Simulation summary

Q: What does HSE06 ΔSCF give for a Si atom (bonded to 2 O at 1.59 to 1.92 Å and 2 C at 1.86 to 1.87 Å; 1.9 Å from the defect's centre; 0.6 Å into the 4H-SiC from the interface at the Si face (0001) of 4H-SiC) at a C vacancy (charge +2; 1.3 Å into the 4H-SiC from the interface at the Si face (0001) of 4H-SiC) in a stack of SiO₂/4H-SiC structure with polar interfaces (remark: atoms' shifts narrowly missed their lab check; one small model of the interface; atoms move off their sites; the frozen core made Si's shifts 12% too large in test molecules)?
A: The Si 2p BE shift (reference: mean peak position inside defect-free 4H-SiC) is 2.71 eV.

Task: estimate the HSE06 ΔSCF result for a Si atom (bonded to 3 O at 1.62 to 1.63 Å and 1 Si at 2.55 Å; 1.3 Å from the defect's centre; 5.3 Å into the amorphous SiO2 from the other interface) at an O vacancy (charge 0; 5.5 Å into the amorphous SiO2 from the interface) in a stack of SiO2 on Si(110) (remark: atoms' shifts narrowly missed their lab check; one small model of the interface; the frozen core made Si's shifts 12% too large in test molecules).
Answer: Si 2p core-level shift relative to the same atom in the defect-free structure -0.56 eV